{"compound": "Th3IrAs2", "space_group": "P4/nmm", "method": "r²SCAN", "density [g/cm³]": 10.81, "cohesive energy [eV/atom]": 6.50, "states at Fermi level [per eV per atom]": 0.654}
{"compound": "hexagonal B4 Lu1 Nb1", "space_group": "P6/mmm", "method": "r²SCAN", "density [g/cm³]": 8.63, "cohesive energy [eV/atom]": 6.79, "states at Fermi level [per eV per atom]": 0.16}